{"formula": "Ir3La5Ba", "sg": "Pbca, no. 61", "xc": "r2SCAN", "V/N [Å^3/atom]": 32}
{"formula": "MnFeP2O8", "sg": "Pmc21, no. 26", "xc": "r2SCAN+U", "ΔH_f [eV/atom]": -2.3}
{"formula": "TaZnN2", "sg": "Fd-3m, no. 227", "xc": "r2SCAN", "V/N [Å^3/atom]": 10}
{"formula": "BiAu3Pt2La3", "sg": "P-62m, no. 189", "case": "(20-21)-oriented surface", "xc": "PBEsol", "surface energy γ [J m⁻²]": 0.9}
{"formula": "Ti4BN2", "sg": "Cmcm, no. 63", "xc": "r2SCAN", "net magnetic moment μ [μB/atom]": 0.0}
{"formula": "Au2Mn3Th", "sg": "P6/mmm, no. 191", "xc": "r2SCAN", "largest local moment [μ_B]": 4.00, "net magnetization [T]": 0.00, "magnitude of the spin polarisation of the Fermi-level density of states [%]": 0.00, "E(lowest non-FM order) − E(FM) [meV per magnetic atom]": -136}
{"formula": "CoNi4GeO8", "sg": "F-43m, no. 216", "case": "transition: Curie", "xc": "HSE06 fit to orders, Monte Carlo", "HSE06 Curie temperature by total-energy mapping [K]": 515}
{"formula": "TiYLaO5", "sg": "Pnma, no. 62", "xc": "r2SCAN", "ΔH_f [eV/atom]": -3.7}
{"formula": "MgNiAs", "sg": "Pnma", "xc": "r2SCAN", "net magnetic moment μ [μB/atom]": 0.0}
{"formula": "HfFeNiO5", "sg": "P-1, no. 2", "xc": "r2SCAN+U", "remark": "the magnetic order is undecided", "largest local moment [μ_B]": 3.70, "net magnetization [T]": 0.50, "E(lowest non-FM order) − E(FM) [meV per magnetic atom]": -28}
{"formula": "Mo2ZnO6", "sg": "P1, no. 1", "xc": "r2SCAN", "crystal density [g/cm^3]": 5.43, "E_compound − E_competing phases [meV atom⁻¹]": 94, "energy of cohesion [eV/atom]": 5.24}
{"formula": "MgV2Se3", "sg": "P63/mcm", "xc": "r2SCAN+rVV10", "V/N [Å^3/atom]": 19}